Simulation summary

Calculations on Cmc21 HfGeTe4(010) on F-43m AlP(110) with r2SCAN+rVV10 yield a W_sep of 0.39 J/m^2, a minimum distance across the interface d_min of 2.92 angstrom and an interface dipole Δ of -0.71 eV.

Calculations on PdSn4 on Ga2AsP(001) with r2SCAN with HSE06 band edges (remark: this method failed its lab check) yield an n-type barrier height of 1.07 eV and a p-type barrier height of 0.74 eV.

Calculations on β-(Al₀.₂₅Ga₀.₇₅)₂O₃/β-(Al₀.₃₇₅Ga₀.₆₂₅)₂O₃, (2̄01) orientation, at the in-plane lattice constant of β-Ga₂O₃ with a dielectric-dependent hybrid + spin-orbit coupling yield an electron barrier from the first layer into the second layer of 0.236 eV, a theoretical band gap Eg of the first layer of 5.409 eV and a theoretical band gap Eg of the second layer of 5.731 eV.

Calculations on GeSe(001) grown on Ge₂Sb₂Te₅(0001) with r2SCAN+rVV10 yield a W_sep of 0.26 J/m^2, a minimum distance across the interface d_min of 3.23 angstrom and an interface dipole Δ of 0.11 eV.